{"compound": "Nb3Ge2", "space_group": "P4/mbm", "method": "r2SCAN", "plasma frequency ωp [eV]": 3.66, "vF,rms [×10⁵ m/s]": 3.69, "bulk resistivity × electron mean free path [×10⁻¹⁶ Ω m²]": 15.4, "ħω_p,min [eV]": 2.57, "maximum Drude plasma frequency [eV]": 4.10, "ρλ along the most favorable axis [×10⁻¹⁶ Ω m²]": 13.0}
{"compound": "tetragonal Y2IrAu", "space_group": "P4/mmm", "method": "r2SCAN", "Y 4d projected DOS at the Fermi level (states/eV per Y atom)": 0.47, "Ir 5d projected DOS at the Fermi level (states/eV per Ir atom)": 0.58, "Au 5d projected DOS at the Fermi level (states/eV per Au atom)": 0.079}